Computed values

Y2FeC [#71], ferromagnetic by DFT-PBEsol → electronic DOS in a window of about ±0.4 eV centered on the Fermi energy 0.842 states/eV per atom, near-E_F spin polarization -1.98 %, largest atomic spin magnetic moment 0.879 Bohr magnetons
Ti3TaMn4 [#47] by DFT-PBEsol → electronic DOS in a window of about ±0.4 eV centered on the Fermi energy 1.054 states/eV per atom
La3Y3PSb5 [#1] by DFT-r2SCAN → electronic DOS in a window of about ±0.4 eV centered on the Fermi energy 0.129 states/eV per atom
Ti10TaNb [C2/m], +2.4% biaxial strain in the (001) plane by r²SCAN+rVV10 → electronic DOS in a window of about ±0.4 eV centered on the Fermi energy 1.490 states/eV per atom, strain energy E_s 2.815 meV/atom, average of the two in-plane principal stresses (tension taken as positive) 1.272 GPa
ordered Si1.5Sn0.5C [#156], biaxial ε_∥ = -0.75%, (0001) plane by r²SCAN+D3(BJ)-ATM+SOC → electronic DOS in a window of about ±0.4 eV centered on the Fermi energy 0.117 states/eV per atom, strain energy E_s 1.614 meV/atom, average of the two in-plane principal stresses (tension taken as positive) -2.285 GPa
Pd8CuAuIn6 [#139], uniaxially strained by -0.5% along [100] by DFT-PBEsol → electronic DOS in a window of about ±0.4 eV centered on the Fermi energy 0.347 states/eV per atom, strain energy E_s 0.099 meV/atom, uniaxial stress (tension positive) -0.424 GPa
MoCoGe [#62] by optB88-vdW → electronic DOS in a window of about ±0.4 eV centered on the Fermi energy 0.903 states/eV per atom
Co4FePtNi12 [#2] by DFT-PBEsol → electronic DOS in a window of about ±0.4 eV centered on the Fermi energy 1.218 states/eV per atom, near-E_F spin polarization -63.37 %, largest atomic spin magnetic moment 2.723 Bohr magnetons
Hf3ZrPd4Ge4 [Cm], -1% uniaxial strain along [100] by DFT-HSE06 → electronic DOS in a window of about ±0.4 eV centered on the Fermi energy 0.200 states/eV per atom
Co2PtPd [#123], ferromagnetic (100) sheets with alternating magnetization by DFT-r2SCAN → electronic DOS in a window of about ±0.4 eV centered on the Fermi energy 0.747 states/eV per atom, largest atomic spin magnetic moment 2.193 Bohr magnetons
NaRuO3 [#167] by AM05 (remark: not the ground state) → electronic DOS in a window of about ±0.4 eV centered on the Fermi energy 0.736 states/eV per atom, near-E_F spin polarization 4.99 %
Ta5Au7 [#12], cell parameters taken from V5Au7 by DFT-r2SCAN → electronic DOS in a window of about ±0.4 eV centered on the Fermi energy 0.632 states/eV per atom
Y5HfN6 [C2/m], at 15 GPa by DFT-r2SCAN → electronic DOS in a window of about ±0.4 eV centered on the Fermi energy 0.113 states/eV per atom
ScAl2SiNO [#166] by TASK → electronic DOS in a window of about ±0.4 eV centered on the Fermi energy 0.457 states/eV per atom
Sc3BiN2 [P63/mmc], on the lattice of Sc3InN2 by DFT-PBEsol → electronic DOS in a window of about ±0.4 eV centered on the Fermi energy 0.370 states/eV per atom
Ta4IrAg3Al4 [#38], at 10 GPa by DFT-PBEsol → electronic DOS in a window of about ±0.4 eV centered on the Fermi energy 0.544 states/eV per atom
WTiSi2C4 [#156], P3m1 configuration, 10% heteroatomic pairs by DFT-PBEsol → electronic DOS in a window of about ±0.4 eV centered on the Fermi energy 0.306 states/eV per atom, E − E(P3m1 order, 20% unlike pairs) -1.839 meV/atom
Mo2WIn3O12 [#12], cell parameters taken from Mo2WAl3O12 by DFT (LDA) → electronic DOS in a window of about ±0.4 eV centered on the Fermi energy 0.207 states/eV per atom
La4In3 [R-3] by DFT (LDA) → electronic DOS in a window of about ±0.4 eV centered on the Fermi energy 1.027 states/eV per atom
Rh3Cu2Ag2 [#38] by DFT-PBEsol → electronic DOS in a window of about ±0.4 eV centered on the Fermi energy 0.959 states/eV per atom, near-E_F spin polarization -3.72 %, largest atomic spin magnetic moment 0.249 Bohr magnetons, ΔE relative to the Cmcm configuration -11.44 meV/atom
Li2MgY3S6 [C2/m] by DFT-PBEsol → electronic DOS in a window of about ±0.4 eV centered on the Fermi energy 0.219 states/eV per atom
triiron boride [#121], biaxial ε_∥ = -1.2%, (100) plane by DFT-r2SCAN → electronic DOS in a window of about ±0.4 eV centered on the Fermi energy 0.550 states/eV per atom, near-E_F spin polarization -27.85 %, largest atomic spin magnetic moment 2.401 Bohr magnetons
AuAgSn4 [#166] by DFT-PBEsol → electronic DOS in a window of about ±0.4 eV centered on the Fermi energy 0.440 states/eV per atom
Nb3Cr3C2N4 [#156] by MS-B86bl → electronic DOS in a window of about ±0.4 eV centered on the Fermi energy 0.410 states/eV per atom, near-E_F spin polarization 26.04 %, largest atomic spin magnetic moment 2.813 Bohr magnetons